Computed values

Rh4SnSb12 (Im-3) by r2SCAN -> computed bandgap 0.00 eV